At the HSE06-D3(BJ)//r2SCAN+rVV10 level, the etch step (*Ge)(*GeH)(*Si)SiH + Cl2(g) → (*Ge)(*GeH)SiHCl + *SiCl (Cl2 breaking the Si-Si back bond) on Si0.5Ge0.5(100)-(2×1), with one H on each dimer atom (at the Si that starts bonded to H at 1.49, Si at 2.36, Ge at 2.40 and Ge at 2.45 Å, whose 2.36 Å bond breaks, 1.22 nm² cell) (remark: not checked against measurements; one random arrangement of the alloy) shows an E(product) − E(separated reactants) of -2.23 eV.
According to rev-vdW-DF2, the splitting of surface-bound N₂O into surface-bound NO and one nitrogen adatom on iridium (111) precovered with methylcyclopentadienyl at an areal density of 1.9 nm⁻² (cell cross-section 1.61 nm^2) (remark: not checked against measurements) has a reaction energy with each species adsorbed separately of -1.07 eV.
According to r2SCAN+rVV10//rev-vdW-DF2, the reaction CN* → C* + N* on Al/Cu-terminated θ-CuAl2(101) (remark: not checked against measurements; the surface itself rearranges) has a reaction energy with each species adsorbed separately of -0.46 eV.
According to rev-vdW-DF2, the step RuCl₄(ad) + Al(ad) → RuCl₃(ad) + AlCl(ad) on the Al/Ru termination of RuAl(110) (remark: this method puts whole depositions too far uphill) has a reaction energy with each species adsorbed separately of -0.03 eV.
According to RPBE//rev-vdW-DF2, Hf(NH₂)F₃* dissociation to Hf(NH)F₃* + H* on the HfN(100) surface exposing both Hf and N (remark: this method puts whole depositions too far uphill) has a reaction energy with each species adsorbed separately of -0.46 eV.
According to RPBE//rev-vdW-DF2, the reaction CHCCHCH(O)CC* → CHCCHCHO* + C2* on Rh(100) (remark: not checked against measurements) has a reaction energy with each species adsorbed separately of 0.09 eV.
According to rev-vdW-DF2, CoSi₂(110), Co/Si-terminated: cyclo[CH(SiI₃)CHCHCHCH]* → cyclo[CH(SiI₂)CHCHCHCH]* + I* (remark: not checked against measurements) has a reaction energy with each species adsorbed separately of -1.48 eV.
At the r2SCAN+rVV10//rev-vdW-DF2 level, the reaction CH2CCH* → CH2C* + CH* on Al-terminated Ni2Al3(10-11) (remark: not checked against measurements) shows a reaction energy with each species adsorbed separately of -0.97 eV.